DFT results

[r2SCAN+U] monoclinic LiAg₂PuO₄ in P2/m: Pu–O nearest-neighbor distance = 1.98 angstrom, Li–O nearest-neighbor distance = 2.03 angstrom, Ag–O nearest-neighbor distance = 2.06 angstrom
[r²SCAN] tetragonal HfRhCu₂ in I4/mmm: absorption cross section per unit volume of a small sphere in water from 400 to 700 nm = 7.2 μm²/μm³, absorption cross section per unit volume of a small sphere in water from 700 to 1350 nm = 5.9 μm²/μm³